Simulation summary

Task: estimate the GGA-PBEsol result for Bi(Re) in a sheet of TiReS4 (-0.75% in-plane biaxial strain, 16.7% Bi doping).
Answer: work function Φ 5.75 eV

Q: What does GGA-PBE give for V(As)⁰ in Al3As2Sb (I-4m2, No. 119) (54-atom supercell, referenced to the pure elements) (remark: doubtful)?
A: The formation energy is 3.76 eV.

Task: estimate the r²SCAN result for the (100) face of TiNbGeSi3 (C2, No. 5) (6.3 Å thick film).
Answer: calculated VBM–CBM gap 0.00 eV

Task: estimate the GGA-PBEsol result for the (110) surface of LaSO (Cmce) (8.0 Å film).
Answer: surface formation energy 0.97 J/m^2

Q: What does GGA-PBEsol give for the (11-20) face of Ta2Nb2C3 (R3m, No. 160) (7.8 Å thick film)?
A: The calculated VBM–CBM gap is 0.00 eV.

Q: What does GGA-PBE give for the (010) surface of TaNbAsP (Imm2) (6.8 Å film)?
A: The average nearest-neighbour interatomic distance is 2.522 Å, the slab thickness between the outermost nuclei is 5.643 Å and the smallest interatomic separation is 2.475 Å.

Q: What does r²SCAN give for V(O)⁰ (site 4 of 5) in KLi4NbO5 (P-1, No. 2) (periodic cell with 44 atoms)?
A: The average outward displacement of the defect's nearest neighbors is 0.005 Å and the largest displacement magnitude among host-lattice atoms is 0.303 Å.

Q: What does SevenNet-0 (machine-learned potential) give for a neutral Si vacancy (site 2 of 5) in GeSi5N8 (Pm) (28-atom cell, from the pure elements)?
A: The formation energy is 11.02 eV.

Task: estimate the GGA-PBEsol result for ZnCd3As8 (C222).
Answer: polycrystalline shear modulus in the Voigt-Reuss-Hill approximation 22.30 GPa, Young's modulus E in the Hill approximation 57.80 GPa, highest Γ-point phonon frequency of the simulation cell 253.3 cm⁻¹, alloy formation enthalpy from the I4122 parent compounds CdAs2 and ZnAs2 1.924 meV/atom, Poisson's ratio (Voigt–Reuss–Hill average) 0.296 and polycrystalline longitudinal sound velocity 3.618 km/s

Q: What does GGA-PBE give for potassium yttrium tetrafluoride (KYF4) (R-3m, No. 166)?
A: The average electron effective mass is 0.56 mₑ.

Task: estimate the GGA-PBEsol result for Al substituting for Si (site 1 of 2) in SnGeSi2O8 (Pm) (25% Al) (remark: doubtful).
Answer: total spin magnetic moment of the cell 0.118 μB and highest spin moment of any atom 0.019 μB

Task: estimate the PBE+D3(BJ) result for a 2D sheet of beta-indium monoselenide (P63/mmc, No. 194) (2 ML).
Answer: ionization potential 5.67 eV